Calculated properties

Within r2SCAN, an O atom (bonded to 3 In; 3.12 Å from the defect) at an O vacancy holding one H (charge +1; as H on metal; the missing O was bonded to 3 In and 1 Zn; nearest metals Zn at 2.0 Å, In at 2.2 Å, In at 2.5 Å, In at 2.5 Å and In at 3.6 Å) in amorphous oxide with a metal composition of In:Ga:Zn = 3:1:2 (remark: not checked against measurements; a learned potential made the glass; without the cell's charged background, about 0.2 eV higher per unit of positive charge; with the core hole its sign may differ) is found to have an initial-state O 1s binding-energy shift (relative to its element's mean in the defect-free film) of -0.60 eV and an initial-state O 1s binding-energy shift (relative to the same atom without the defect) of 0.06 eV.
An O atom (bonded to 2 Ga and 1 Zn; 3.78 Å from the defect) at interstitial H (charge +1; as a hydroxyl; nearest metals In at 2.6 Å, In at 2.7 Å, Ga at 3.0 Å, Ga at 3.1 Å and Zn at 3.1 Å) in low-density a-InGaZnO<sub>4</sub> model with ρ = 5.24 g·cm⁻³ was studied in r2SCAN (remark: not checked against measurements; a learned potential made the glass; without the cell's charged background, about 0.2 eV higher per unit of positive charge; with the core hole its sign may differ), where its initial-state O 1s binding-energy shift (relative to its element's mean in the defect-free film) equals 0.03 eV and its initial-state O 1s binding-energy shift (relative to the same atom without the defect) equals 0.03 eV.
An O atom (bonded to 1 In, 1 Ga and 1 Zn; to 2 In, 1 Ga and 1 Zn without the defect; 3.46 Å from the defect) at an O vacancy (charge +2; the missing O was bonded to 3 In and 1 Zn; nearest metals In at 2.4 Å, Zn at 2.5 Å, In at 2.6 Å, In at 2.6 Å and In at 3.4 Å) in amorphous In-Ga-Zn oxide (In:Ga:Zn = 2:1:1) was studied in r2SCAN (remark: not checked against measurements; a learned potential made the glass; without the cell's charged background, about 0.2 eV higher per unit of positive charge; with the core hole its sign may differ), where its initial-state O 1s binding-energy shift (relative to its element's mean in the defect-free film) equals 0.30 eV and its initial-state O 1s binding-energy shift (relative to the same atom without the defect) equals -0.43 eV.
Within r2SCAN, an O atom (bonded to 1 In and 3 Zn; 3.95 Å from the defect) at interstitial H (charge +1; as a hydroxyl; nearest metals Zn at 2.2 Å, Zn at 2.5 Å, In at 2.6 Å, In at 2.7 Å and Ga at 2.9 Å) in amorphous oxide with a metal composition of In:Ga:Zn = 5:1:6 (remark: not checked against measurements; a learned potential made the glass; without the cell's charged background, about 0.2 eV higher per unit of positive charge; with the core hole its sign may differ) is found to have an initial-state O 1s binding-energy shift (relative to its element's mean in the defect-free film) of -0.12 eV and an initial-state O 1s binding-energy shift (relative to the same atom without the defect) of 0.23 eV.
Within r2SCAN, an O atom (bonded to 3 In; 2.57 Å from the defect) at interstitial H (charge -1; as a hydroxyl; nearest metals In at 2.6 Å, In at 2.8 Å, In at 2.8 Å, In at 2.9 Å and Ga at 3.0 Å) in a-InGaO (In:Ga = 3:1) (remark: not checked against measurements; a learned potential made the glass; the structure isn't a minimum in HSE06; it may ionize in a larger cell; metals trap two of the electrons, and in HSE06 such forms are almost never as stable as charge +1; includes a lasting rearrangement of the glass; without the cell's charged background, about 0.2 eV higher per unit of positive charge; with the core hole its sign may differ) is found to have an initial-state O 1s binding-energy shift (relative to its element's mean in the defect-free film) of 0.06 eV and an initial-state O 1s binding-energy shift (relative to the same atom without the defect) of 0.27 eV.
Within r2SCAN, an O atom (bonded to 3 In; to 4 In without the defect; 1.98 Å from the defect) at an O vacancy (charge 0; the missing O was bonded to 4 In; nearest metals In at 1.8 Å, In at 2.2 Å, In at 2.9 Å, In at 3.0 Å and In at 3.1 Å) in In<sub>2</sub>O<sub>3</sub> with an amorphous structure (remark: not checked against measurements; a learned potential made the glass; it may ionize in a larger cell; includes a lasting rearrangement of the glass; with the core hole its sign may differ) is found to have an initial-state O 1s binding-energy shift (relative to its element's mean in the defect-free film) of 0.12 eV and an initial-state O 1s binding-energy shift (relative to the same atom without the defect) of 0.03 eV.
An O atom (bonded to 4 In; 2.71 Å from the defect) at interstitial H (charge -1; as H on metal; nearest metals In at 1.8 Å, In at 2.0 Å, In at 2.9 Å, In at 3.0 Å and Ga at 3.0 Å) in amorphous oxide with a metal composition of In:Ga:Zn = 4:1:1 was studied in r2SCAN (remark: not checked against measurements; a learned potential made the glass; usually not the lowest form at this charge; without the cell's charged background, about 0.2 eV higher per unit of positive charge; with the core hole its sign may differ), where its initial-state O 1s binding-energy shift (relative to its element's mean in the defect-free film) equals -0.28 eV and its initial-state O 1s binding-energy shift (relative to the same atom without the defect) equals -0.36 eV.
Within r2SCAN, an O atom (bonded to 2 In and 1 Ga; 2.63 Å from the defect) at an O vacancy (charge +2; the missing O was bonded to 2 In and 1 Ga; nearest metals Ga at 2.0 Å, In at 2.0 Å, In at 2.9 Å, In at 3.4 Å and Ga at 3.5 Å) in amorphous oxide with a metal composition of In:Ga:Zn = 1:2:1 (remark: not checked against measurements; a learned potential made the glass; includes a lasting rearrangement of the glass; without the cell's charged background, about 0.2 eV higher per unit of positive charge; with the core hole its sign may differ) is found to have an initial-state O 1s binding-energy shift (relative to its element's mean in the defect-free film) of 0.10 eV and an initial-state O 1s binding-energy shift (relative to the same atom without the defect) of -0.03 eV.